According to HSE06 on r²SCAN geometries, an O atom (bonded to 3 In and 1 Zn at 2.03 to 2.26 Å) in a-In–Ga–Zn–O with cation ratio In:Ga:Zn = 3:1:1 (melt-quench model no. 6, without defects) (remark: such values missed their lab check; a learned potential made the glass) has a quadrupole coupling C_Q of ¹⁷O of 2.64 MHz.
At the HSE06 on r²SCAN geometries level, an O atom (bonded to 2 In and 1 Ga at 1.92 to 2.13 Å) in a-In–Ga–Zn–O with cation ratio In:Ga:Zn = 10:1:1 (melt-quench model no. 6, without defects) (remark: such values missed their lab check; a learned potential made the glass; the sign means little, as η is near 1) shows a quadrupole coupling C_Q of ¹⁷O of 4.65 MHz.
At the LAK on r²SCAN geometries level, an O atom (bonded to 3 In and 1 Zn; 3.87 Å from the defect) at two interstitial H from a split H2 (charge 0; as one H on metal and a hydroxyl; the metals nearest to either H are Zn at 1.6 Å, In at 2.7 Å, In at 2.8 Å, Zn at 2.8 Å and In at 3.1 Å) in amorphous In-Ga-Zn oxide (In:Ga:Zn = 2:1:2) (remark: such values missed their lab check; a learned potential made the glass) shows a quadrupole coupling C_Q of ¹⁷O of 2.11 MHz.
According to HSE06 on r²SCAN geometries, an O atom (bonded to 3 In and 1 Ga; 3.41 Å from the defect) at an O vacancy with one H 3.9 Å away (charge -1; as H on metal; the missing O was bonded to 2 In and 1 Ga; the metals nearest to the vacant site are In at 1.6 Å, In at 2.0 Å, In at 2.9 Å, In at 3.5 Å and Ga at 3.5 Å) in low-density a-InGaZnO4 model with ρ = 5.24 g·cm⁻³ (remark: such values missed their lab check; a learned potential made the glass; metals trap two of the electrons, and in HSE06 such forms are almost never as stable as charge +1) has a quadrupole coupling C_Q of ¹⁷O of -3.39 MHz.
According to LAK on r²SCAN geometries, an O atom (bonded to 3 Ga; 3.14 Å from the defect) at interstitial H (charge +1; as a hydroxyl; nearest metals Ga at 2.5 Å, In at 2.6 Å, Ga at 2.7 Å, Ga at 2.8 Å and In at 3.2 Å) in amorphous In-Ga mixed oxide with a molar In-to-Ga ratio of 1:2 (remark: such values missed their lab check; a learned potential made the glass) has a quadrupole coupling C_Q of ¹⁷O of 5.07 MHz.
According to r²SCAN, an O atom (bonded to 4 In at 2.06 to 2.23 Å) in a-In–Ga–Zn–O with cation ratio In:Ga:Zn = 2:1:1 (melt-quench model no. 8, without defects) (remark: such values missed their lab check; a learned potential made the glass) has a quadrupole coupling C_Q of ¹⁷O of 2.18 MHz and a field-gradient asymmetry η of 0.78.
According to HSE06 on r²SCAN geometries, an O atom (bonded to 1 In and 2 Ga; 3.17 Å from the defect) at interstitial H (charge -1; as H on metal; nearest metals In at 1.9 Å, In at 1.9 Å, Ga at 2.6 Å, In at 3.2 Å and Ga at 3.3 Å) in amorphous In-Ga mixed oxide with a molar In-to-Ga ratio of 2:1 (remark: such values missed their lab check; a learned potential made the glass; usually not the lowest form at this charge; includes a lasting rearrangement of the glass) has a quadrupole coupling C_Q of ¹⁷O of 5.36 MHz.
According to LAK on r²SCAN geometries, an O atom (bonded to 3 In and 1 Zn; to 2 In and 1 Zn without the defect; 2.81 Å from the defect) at an O vacancy (charge +2; the missing O was bonded to 2 In and 1 Zn; nearest metals In at 2.1 Å, Zn at 2.2 Å, In at 2.3 Å, Zn at 2.6 Å and Zn at 3.2 Å) in amorphous In-Zn mixed oxide with a molar In-to-Zn ratio of 1:2 (remark: such values missed their lab check; a learned potential made the glass) has a quadrupole coupling C_Q of ¹⁷O of -2.48 MHz.
At the HSE06 on r²SCAN geometries level, an O atom (of a hydroxyl; neighbours Zn at 2.06 Å (which has 4 O), In at 2.28 Å (5 O), In at 2.38 Å (5 O); H at 0.981 Å; 0.98 Å from the defect) at interstitial H (charge +1; as a hydroxyl; nearest metals Zn at 2.4 Å, In at 2.7 Å, In at 2.7 Å, Zn at 2.9 Å and Zn at 3.0 Å) in a-In–Ga–Zn–O with cation ratio In:Ga:Zn = 2:1:3 (remark: such values missed their lab check; a learned potential made the glass) shows a quadrupole coupling C_Q of ¹⁷O of -5.69 MHz and a field-gradient asymmetry η of 0.57.
At the HSE06 on r²SCAN geometries level, an O atom (bonded to 1 Ga and 2 Zn; 1.61 Å from the defect) at interstitial H (charge +1; as a hydroxyl; nearest metals Ga at 2.4 Å, Ga at 2.6 Å, Zn at 2.6 Å, Ga at 2.6 Å and Zn at 3.2 Å) in amorphous Ga-Zn mixed oxide with a molar Ga-to-Zn ratio of 2:1 (remark: such values missed their lab check; a learned potential made the glass) shows a quadrupole coupling C_Q of ¹⁷O of -3.57 MHz.
At the LAK on r²SCAN geometries level, an O atom (bonded to 1 In and 2 Ga; 3.60 Å from the defect) at an O vacancy (charge +2; the missing O was bonded to 3 Ga; nearest metals Ga at 1.8 Å, Ga at 2.0 Å, Ga at 2.3 Å, Ga at 2.5 Å and Ga at 3.2 Å) in amorphous In-Ga mixed oxide with a molar In-to-Ga ratio of 1:5 (remark: such values missed their lab check; a learned potential made the glass; includes a lasting rearrangement of the glass) shows a quadrupole coupling C_Q of ¹⁷O of 5.86 MHz.
According to LAK on r²SCAN geometries, an O atom (bonded to 1 In, 1 Ga and 2 Zn; 3.13 Å from the defect) at an O vacancy (charge 0; the missing O was bonded to 2 In, 1 Ga and 1 Zn; nearest metals Zn at 1.7 Å, Ga at 2.0 Å, In at 2.4 Å, In at 2.6 Å and Ga at 3.2 Å) in a-In–Ga–Zn–O with cation ratio In:Ga:Zn = 4:1:1 (remark: such values missed their lab check; a learned potential made the glass) has a quadrupole coupling C_Q of ¹⁷O of 2.45 MHz.
At the r²SCAN level, an O atom (bonded to 4 In at 2.11 to 2.37 Å) in amorphous In-Ga oxide (In:Ga = 1:1) (defect-free, quenched sample 6) (remark: such values missed their lab check; a learned potential made the glass) shows a quadrupole coupling C_Q of ¹⁷O of -2.03 MHz and a field-gradient asymmetry η of 0.20.
According to HSE06 on r²SCAN geometries, an O atom (bonded to 3 Zn; 3.87 Å from the defect) at interstitial H (charge -1; as H on metal; nearest metals Zn at 1.6 Å, Zn at 1.7 Å, Zn at 2.0 Å, Zn at 2.7 Å and Zn at 3.4 Å) in amorphous Ga-Zn mixed oxide with a molar Ga-to-Zn ratio of 1:2 (remark: such values missed their lab check; a learned potential made the glass; usually not the lowest form at this charge) has a quadrupole coupling C_Q of ¹⁷O of 5.14 MHz.
According to HSE06 on r²SCAN geometries, an O atom (bonded to 2 In and 2 Ga; 3.78 Å from the defect) at interstitial H (charge +1; as a hydroxyl; nearest metals Ga at 2.5 Å, In at 2.6 Å, In at 2.8 Å, In at 3.1 Å and In at 3.3 Å) in a-In–Ga–Zn–O with cation ratio In:Ga:Zn = 3:2:1 (remark: such values missed their lab check; a learned potential made the glass) has a quadrupole coupling C_Q of ¹⁷O of -3.89 MHz.
At the LAK on r²SCAN geometries level, an O atom (bonded to 1 In and 2 Ga; 3.92 Å from the defect) (the lower in coupling of 2 such) at interstitial H (charge -1; as a hydroxyl; nearest metals Zn at 2.3 Å, Ga at 2.5 Å, In at 2.7 Å, In at 3.0 Å and Ga at 3.1 Å) in a-In–Ga–Zn–O with cation ratio In:Ga:Zn = 2:3:1 (remark: such values missed their lab check; a learned potential made the glass; it may ionize in a larger cell; metals trap two of the electrons, and in HSE06 such forms are almost never as stable as charge +1; includes a lasting rearrangement of the glass) shows a quadrupole coupling C_Q of ¹⁷O of 3.81 MHz.